Calculated properties

Bi3S4 (bismuth sulfide) (space group R-3m) / rVV10 / near-Fermi-level density of states (DOS, window half-width ≈ 0.2 eV): 0.361 states/eV per atom / elastic constant C11: 59.92 GPa / elastic constant C12: 60.91 GPa / elastic constant C13: 28.82 GPa / elastic constant C33: 39.49 GPa / elastic constant C44: 19.22 GPa